Computed values

Task: estimate the PBEsol result for Sc2O (100) [I41/amd] (10.9 Å film).
Answer: electronic density of states near the Fermi level (within about 0.2 eV) 0.804 states/eV per atom

Task: estimate the vdW-DF-cx result for Ga2MoTi2 (101) [P4/mbm] (12.1 Å film).
Answer: electronic density of states near the Fermi level (within about 0.2 eV) 0.725 states/eV per atom

Task: estimate the PBEsol result for Y2NiIn [P4/mmm].
Answer: electronic density of states near the Fermi level (within about 0.2 eV) 0.642 states/eV per atom, G_Hill 32.19 GPa, isotropic Young's modulus in the Voigt–Reuss–Hill (VRH) scheme 84.14 GPa, C11 118.1 GPa, C12 44.87 GPa and C13 57.55 GPa

Q: What does r2SCAN give for Sn4In2PdSr2 (101) [I4/mmm] (17.0 Å film)?
A: The electronic density of states near the Fermi level (within about 0.2 eV) is 0.434 states/eV per atom.

Q: What does r2SCAN give for a slab model of the (110) surface of AlCr4 (about 9 Å thick ({310} on the underlying cubic axes), with V for the outermost Cr)?
A: The electronic density of states near the Fermi level (within about 0.2 eV) is 0.764 states/eV per atom.

Task: estimate the HISS result for Zr2GaC [R3m].
Answer: electronic density of states near the Fermi level (within about 0.2 eV) 0.219 states/eV per atom and average Fermi velocity 6.786 10⁵ m/s

Q: What does PBEsol give for a slab model of the (11-20) surface of Ni2ScLaSi2 (about 8 Å thick (on the ordered crystal's own axes))?
A: The electronic density of states near the Fermi level (within about 0.2 eV) is 0.663 states/eV per atom.

Q: What does r2SCAN give for a (100) film of HfNb2Si2 (about 10 Å thick (on the ordered crystal's own axes))?
A: The electronic density of states near the Fermi level (within about 0.2 eV) is 0.689 states/eV per atom.

Task: estimate the r2SCAN result for Zn6MnMg [Amm2].
Answer: electronic density of states near the Fermi level (within about 0.2 eV) 0.299 states/eV per atom, near-E_F spin polarization -23.55 % and largest on-site spin moment 3.503 Bohr magnetons

Q: What does BEEF-vdW give for the (10-10) surface of PdAuIn2 [P-3m1] (10.9 Å film)?
A: The electronic density of states near the Fermi level (within about 0.2 eV) is 0.501 states/eV per atom.

Q: What does rMS-RPBEl give for GaNiV [P63/mmc]?
A: The electronic density of states near the Fermi level (within about 0.2 eV) is 0.979 states/eV per atom.

Q: What does vdW-DF-cx give for the (110) surface of MgSc2In [Pmmm] (7.7 Å film)?
A: The electronic density of states near the Fermi level (within about 0.2 eV) is 1.349 states/eV per atom.

Q: What does PBEsol give for VBaAs2O8 (100) [C2/m] (4.1 Å film)?
A: The electronic density of states near the Fermi level (within about 0.2 eV) is 0.457 states/eV per atom, the near-E_F spin polarization is 7.96 % and the largest on-site spin moment is 0.165 Bohr magnetons.

Task: estimate the r2SCAN+rVV10 result for AlAgZr (11-20) [P63/mmc] (9.1 Å film).
Answer: electronic density of states near the Fermi level (within about 0.2 eV) 0.967 states/eV per atom

Task: estimate the r2SCAN result for PdMgF4 (010) [Cmmm] (10.0 Å film).
Answer: electronic density of states near the Fermi level (within about 0.2 eV) 0.680 states/eV per atom

Task: estimate the PBEsol result for Ru3TaTi2 (010) [Cmmm] (13.0 Å film).
Answer: electronic density of states near the Fermi level (within about 0.2 eV) 0.629 states/eV per atom

Task: estimate the v2-sregTM result for L21 InAu2Y.
Answer: electronic density of states near the Fermi level (within about 0.2 eV) 0.416 states/eV per atom and average Fermi velocity 8.395 10⁵ m/s

Q: What does vdW-DF3-opt2 give for a (110) film of MgSc3Ir2 (about 9 Å thick (on the ordered crystal's own axes), with Pt for the outermost Ir) (remark: doubtful)?
A: The electronic density of states near the Fermi level (within about 0.2 eV) is 0.710 states/eV per atom.

Q: What does HSE06 give for a (110) film of Pt4Pd5Zn4 (about 14 Å thick (on the ordered crystal's own axes), with Ni for the outermost Pt)?
A: The electronic density of states near the Fermi level (within about 0.2 eV) is 0.325 states/eV per atom and the near-E_F spin polarization is -11.35 %.

Q: What does r2SCAN give for a slab model of the (110) surface of Pt5Co (about 8 Å thick ({100} on the underlying cubic axes), with Ni for the outermost Co)?
A: The electronic density of states near the Fermi level (within about 0.2 eV) is 1.144 states/eV per atom, the near-E_F spin polarization is -20.87 % and the largest on-site spin moment is 2.238 Bohr magnetons.

Task: estimate the r2SCAN+rVV10 result for Ti2CuH2 [I4/mmm].
Answer: electronic density of states near the Fermi level (within about 0.2 eV) 0.599 states/eV per atom

Task: estimate the MGGAC result for the (110) surface of MgSc2Hf [P4/mmm] (9.0 Å film).
Answer: electronic density of states near the Fermi level (within about 0.2 eV) 0.856 states/eV per atom

Task: estimate the mBEEF result for TbIr2Ge2 [P4/nmm].
Answer: electronic density of states near the Fermi level (within about 0.2 eV) 0.753 states/eV per atom, near-E_F spin polarization -38.28 % and largest on-site spin moment 5.767 Bohr magnetons

Q: What does r2SCAN give for In5ZnRh2 (001) [P42/m] (3.6 Å film)?
A: The electronic density of states near the Fermi level (within about 0.2 eV) is 0.684 states/eV per atom.